Q: What does DFT (r2SCAN) give for monoclinic Ir5La7 in C2/m?
A: The mass per unit volume is 9.57 g/cm3, the E_compound − E_competing phases is 9 meV/atom, the cohesive energy (E_coh) is 6.01 eV atom⁻¹ and the electronic density of states at the Fermi level N(EF) is 0.60 per eV per atom.

Task: estimate the DFT (r2SCAN) result for hexagonal Zn3Au12Mn in P-6m2.
Answer: mass per unit volume 16.22 g/cm3, E_compound − E_competing phases 29 meV/atom, cohesive energy (E_coh) 3.19 eV atom⁻¹ and electronic density of states at the Fermi level N(EF) 0.28 per eV per atom

Q: What does r2SCAN+rVV10 give for half-Heusler PtYSb?
A: The bulk modulus K is 112 GPa.

Q: What does hybrid DFT (HSE06) give for tetragonal ordered Hf0.75Zr0.25O2 in I-42m?
A: The calculated minimum direct band gap is 6.19 eV and the calculated band-gap energy (incl. SOC) is 6.16 eV.

Q: What does DFT (r2SCAN) give for trigonal Mo3W2Ta4 in P-3m1?
A: The bulk modulus K is 251 GPa.

Task: estimate the hybrid DFT (HSE06) result for HgMnAl4Se8 in P-4.
Answer: calculated VBM–CBM gap 2.62 eV

Q: What does hybrid DFT (HSE06) give for orthorhombic InBiTe in Pbam?
A: The calculated minimum direct band gap is 0.77 eV and the calculated band-gap energy (incl. SOC) is 0.25 eV.

Q: What does r2SCAN+rVV10 give for tetragonal RbSH(111) in I4/m?
A: The γ_surf is 0.31 J m⁻².

Task: estimate the r2SCAN+rVV10 result for cubic BiPtY in F-43m.
Answer: heat of formation -1.16 eV atom⁻¹

Q: What does r2SCAN+U give for orthorhombic TiAl2O5 in Cmc21?
A: The bulk modulus K is 210 GPa.

Q: What does r2SCAN+rVV10 give for cubic Zn2La4O in Fd-3m?
A: The modulus of rigidity is 24 GPa and the modulus of elasticity in tension is 63 GPa.

Task: estimate the DFT (r2SCAN) result for orthorhombic AlMnTa in Cmcm.
Answer: volume per atom 14.9 A^3/atom

Q: What does r2SCAN+rVV10 give for monoclinic Rb3GeTe3 in C2/c?
A: The magnetization M is 0.00 μB per atom.

Q: What does DFT (r2SCAN) give for the (11-21) surface of Zr3O in P6322?
A: The r2SCAN-calculated hydrogen adsorption energy ΔE_H is -1.31 eV.

Task: estimate the r2SCAN+rVV10 result for the Vac_Ge^{×} defect in rhombohedral Bi2GeS4 in R-3m.
Answer: vacancy-induced change in total magnetic moment 0.00 Bohr magnetons

Q: What does DFT (r2SCAN) give for Ce3Cr2N6 in I4/mmm?
A: The heat of formation is -1.34 eV atom⁻¹.